Calculated properties

Crystal  System  Theory  Remark  Result
SiBrN(CH3)2 adsorbed on Si-terminated Mo5Si3(110)  -  RPBE//rev-vdW-DF2  the same calculation in rev-vdW-DF2 missed its lab check  formation energy relative to CH4(g), NH3(g), SiH4(g), HBr(g) and H2(g) 1.01 eV
interstitial O in amorphous In-Zn oxide (In:Zn = 1:5)  mean over sites, Fermi level at the conduction band minimum, against ½O2  r²SCAN  a learned potential made the glass; not checked against measurements, and a related check on crystals missed  energy required to form the defect in charge state -2 -0.53 eV